DFT results

* α-silicon nitride (P31c, trigonal), S incorporated on the N sublattice (site 3 of 4), 1 in 16: PBE net spin magnetization integrated over the cell 1 Bohr magnetons, highest spin moment of any atom 0.176 Bohr magnetons